formula; symmetry; theory; result
CsNaMg2Sb2; P4mm; r2SCAN+rVV10 shifted to the HSE06 gap; "refractive index n (λ → ∞) 2.74; ε∞ 7.53; optical constant n at 589 nm 3.34; optical birefringence (λ → ∞) 0.058; birefringence at 589 nm 0.136; direct absorption onset at α = 1 μm⁻¹ 1.55 eV"
Cs2Se5; P212121; r2SCAN+rVV10 shifted to the HSE06 gap; "refractive index n (λ → ∞) 2.35; ε∞ 5.53; optical constant n at 589 nm 2.82; optical birefringence (λ → ∞) 0.147; birefringence at 589 nm 0.129; direct absorption onset at α = 1 μm⁻¹ 1.77 eV"
Sr2CoO3Cl; P21/m; r2SCAN+U shifted to the HSE06 gap; "refractive index n (λ → ∞) 2.01; ε∞ 4.05; optical constant n at 589 nm 2.12; optical birefringence (λ → ∞) 0.111; birefringence at 589 nm 0.186; Vd 9.5"
Li3RhF6; R-3; r2SCAN shifted to the HSE06 gap; "refractive index n (λ → ∞) 1.55; ε∞ 2.40; optical constant n at 589 nm 1.57; optical birefringence (λ → ∞) 0.006; birefringence at 589 nm 0.006; Vd 54"
Rb2Gd2Te3S; P3m1; r2SCAN+rVV10 shifted to the HSE06 gap; "refractive index n (λ → ∞) 2.46; ε∞ 6.04; optical constant n at 589 nm 2.79; optical birefringence (λ → ∞) 0.148; birefringence at 589 nm 0.332; direct absorption onset at α = 1 μm⁻¹ 2.38 eV"
tantalum oxide nitride (TaON); C2/m; r2SCAN shifted to the HSE06 gap; "refractive index n (λ → ∞) 2.48; ε∞ 6.13; optical constant n at 589 nm 2.61; optical birefringence (λ → ∞) 0.201; birefringence at 589 nm 0.262; Vd 15"
CsCrP2Se2S5; C2; r2SCAN+rVV10 shifted to the HSE06 gap; "refractive index n (λ → ∞) 2.33; ε∞ 5.42; optical constant n at 589 nm 2.48; optical birefringence (λ → ∞) 0.188; birefringence at 589 nm 0.253; Vd 10"
P2Se7; P-1; r2SCAN+rVV10 shifted to the HSE06 gap; "refractive index n (λ → ∞) 2.91; ε∞ 8.47; optical constant n at 589 nm 3.72; optical birefringence (λ → ∞) 0.701; birefringence at 589 nm 1.524; direct absorption onset at α = 1 μm⁻¹ 1.86 eV"